LDA run on rhombohedral MgCd3ZnTe5 (R3m) finished: hole eff. mass (directional harmonic avg.) = 0.176 m_0